{"formula": "complex of one oxygen vacancy and 2 fluorine atoms near the a-Al2O3/a-In3GaZn2O8 interface", "case": "6.7 Å into the a-In3GaZn2O8 from interface 2", "xc": "HSE06", "remark": "one site in one model; shallow levels aren't counted", "stable charge across the gap of amorphous In3GaZn2O8 [e]": 0.00}